DFT results

Task: estimate the LAK on r2SCAN geometries result for a Zn atom (bonded to 5 O; to 4 O without the defect; 2.89 Å from the defect) at interstitial H (charge +1; as a hydroxyl; nearest metals Zn at 2.5 Å, In at 2.6 Å, Zn at 2.6 Å, Ga at 2.7 Å and Zn at 2.9 Å) in low-density a-InGaZnO$_4$ (ρ = 5.53 g/cm³) (remark: such values missed their lab check; a learned potential made the glass; the structure isn't a minimum in HSE06; includes a lasting rearrangement of the glass; the sign means little, as η is near 1).
Answer: ⁶⁷Zn quadrupole coupling constant (C_Q) -19.9 MHz

Task: estimate the r²SCAN result for a Zn atom (bonded to 4 O; 2.43 Å from the defect) at interstitial H (charge -1; as a hydroxyl; nearest metals Zn at 2.2 Å, Zn at 2.4 Å, Zn at 2.4 Å, In at 2.6 Å and Zn at 2.7 Å) in amorphous oxide of In and Zn in the atomic ratio 1:3 (remark: such values missed their lab check; a learned potential made the glass; it may ionize in a larger cell; metals trap two of the electrons, and in HSE06 such forms are almost never as stable as charge +1; includes a lasting rearrangement of the glass; the sign means little, as η is near 1).
Answer: ⁶⁷Zn quadrupole coupling constant (C_Q) -16.4 MHz and asymmetry parameter of the nuclear quadrupole interaction 0.91

Q: What does HSE06 on r2SCAN geometries give for a Zn atom (bonded to 4 O; 3.89 Å from the defect) at interstitial H (charge -1; as a hydroxyl; nearest metals In at 2.6 Å, In at 2.7 Å, In at 2.7 Å, Zn at 2.9 Å and Zn at 3.1 Å) in amorphous oxide of In and Zn in the atomic ratio 1:1 (remark: such values missed their lab check; a learned potential made the glass; metals trap two of the electrons, and in HSE06 such forms are almost never as stable as charge +1; includes a lasting rearrangement of the glass)?
A: The ⁶⁷Zn quadrupole coupling constant (C_Q) is 37.8 MHz.